Calculated properties

Q: What does HSE06 on r2SCAN geometries give for an O atom (bonded to 1 In, 1 Ga and 1 Zn at 1.80 to 2.14 Å) in a-InGaZnO$_{4}$ at a low density of 5.53 g/cm³ (defect-free, quenched sample 1) (remark: such values missed their lab check; a learned potential made the glass)?
A: The quadrupole coupling C_Q of ¹⁷O is 5.21 MHz.